First-principles data

When a free-standing 0.63 nm diameter [001] nanowire of Al3Hf [I4/mmm] (D022 structure, 16 atoms per repeat, as Al12Hf4, 300 K, current along the wire) is calculated with r²SCAN (remark: not checked against measurements; partly reconstructed from the ideal cut; magnetic here, unlike the bulk, perhaps spuriously; gapped, so only thermal carriers conduct and the value is very unsure), the G_ball is 0.137 G₀, the ballistic conductance per unit cross-sectional area is 0.0346 ×10¹⁵ S/m², the conductance per unit cross section relative to bulk in the ballistic limit is 0.0731 and the fraction of bulk conductivity at the same constant scattering time is 0.0212. When a free-standing [100] NW (diameter 0.92 nm) of HfSi2 [Cmcm] (longitudinal transport at 300 K, one 15-atom Hf5Si10 unit per period) is calculated with PBEsol on rescaled r2SCAN geometries (remark: not checked against measurements; partly reconstructed from the ideal cut; its moments gain little, and may vanish with more k-points), the ballistic conductance at -0.2 eV relative to the Fermi level is 4.48 G₀, the ballistic conductance at -0.1 eV relative to the Fermi level is 2.85 G₀, the ballistic conductance at +0.1 eV relative to the Fermi level is 3.03 G₀ and the ballistic conductance at +0.2 eV relative to the Fermi level is 2.75 G₀. When a free-standing 0.63 nm diameter [111] nanowire of Nb3Al [Pm-3n] (16 atoms per repeat, as Al4Nb12, 300 K, current along the wire) is calculated with r²SCAN (remark: not checked against measurements; partly reconstructed from the ideal cut; magnetic here, unlike the bulk, perhaps spuriously; functionals differ widely on its moments; its moments gain little, and may vanish with more k-points), the ballistic conductance at -0.2 eV relative to the Fermi level is 1.65 G₀, the ballistic conductance at -0.1 eV relative to the Fermi level is 0.780 G₀, the ballistic conductance at +0.1 eV relative to the Fermi level is 0.685 G₀ and the ballistic conductance at +0.2 eV relative to the Fermi level is 0.906 G₀. When a free-standing [110] NW (diameter 0.78 nm) of W2N [I41/amd] (longitudinal transport at 300 K, one 24-atom W16N8 unit per period) is calculated with RPBE on rescaled r2SCAN geometries (remark: not checked against measurements; partly reconstructed from the ideal cut; functionals differ widely on its moments; its moments gain little, and may vanish with more k-points), the G_ball is 1.56 G₀, the ballistic conductance per unit cross-sectional area is 0.248 ×10¹⁵ S/m², the conductance per unit cross section relative to bulk in the ballistic limit is 0.285, the fraction of bulk conductivity at the same constant scattering time is 0.0959 and the G↑/(G↑ + G↓) in the ballistic limit (↑ = majority spin) is 64 %. We ran RPBE on rescaled r2SCAN geometries on a free-standing 0.48 nm diameter [110] nanowire of Mo2N [I41/amd] (9 atoms per repeat, as Mo6N3, 300 K, current along the wire) (remark: not checked against measurements; partly reconstructed from the ideal cut; functionals differ widely on its moments) and found that its G_ball is 0.999 G₀, its ballistic conductance per unit cross-sectional area is 0.427 ×10¹⁵ S/m², its conductance per unit cross section relative to bulk in the ballistic limit is 0.472, its fraction of bulk conductivity at the same constant scattering time is 0.327 and its max(Gup, G_down)/G_total in the ballistic limit is 50 %. We ran RPBE on rescaled r2SCAN geometries on a free-standing [110] NW (diameter 0.43 nm) of HfN [Fm-3m] (longitudinal transport at 300 K, one 4-atom Hf2N2 unit per period) (remark: not checked against measurements) and found that its ballistic conductance at -0.2 eV relative to the Fermi level is 1.15 G₀, its ballistic conductance at -0.1 eV relative to the Fermi level is 0.0398 G₀, its ballistic conductance at +0.1 eV relative to the Fermi level is 0.0413 G₀ and its ballistic conductance at +0.2 eV relative to the Fermi level is 0.674 G₀. When a free-standing 0.58 nm diameter [2-1-10] nanowire of Pt2Al3 [P-3m1] (7 atoms per repeat, as Al4Pt3, 300 K, current along the wire) is calculated with r²SCAN (remark: not checked against measurements; magnetic here, unlike the bulk, perhaps spuriously; functionals differ widely on its moments; another spin state competes), the ballistic conductance at -0.2 eV relative to the Fermi level is 3.30 G₀, the ballistic conductance at -0.1 eV relative to the Fermi level is 3.76 G₀, the ballistic conductance at +0.1 eV relative to the Fermi level is 4.42 G₀ and the ballistic conductance at +0.2 eV relative to the Fermi level is 5.32 G₀. We ran RPBE on rescaled r2SCAN geometries on a free-standing [100] NW (diameter 0.43 nm) of TaN [Fm-3m] (longitudinal transport at 300 K, one 6-atom Ta3N3 unit per period) (remark: not checked against measurements) and found that its ballistic conductance at -0.2 eV relative to the Fermi level is 2.94 G₀, its ballistic conductance at -0.1 eV relative to the Fermi level is 2.96 G₀, its ballistic conductance at +0.1 eV relative to the Fermi level is 2.01 G₀ and its ballistic conductance at +0.2 eV relative to the Fermi level is 2.00 G₀.